Simulation summary

rev-vdW-DF2 predicts that adsorbed Ru(OH)F$_{4}$ on Ru(0001) has a nearest-neighbour distance from adsorbate Ru to surface Ru of 2.53 Å, a minimum bond length from adsorbed-species fluorine to surface ruthenium of 2.09 Å, a minimum bond length from adsorbed-species oxygen to surface ruthenium of 2.09 Å, a longest ruthenium-fluorine bond length in the adsorbate of 2.11 Å, a Ru-O bond length of the adsorbed species of 2.00 Å and an O-H bond length of the adsorbed species of 0.98 Å.